- Ca6SnGeO2 [Fm-3m]: PBE+D3(BJ) computed highest occupied to lowest unoccupied eigenvalue gap 0.000 eV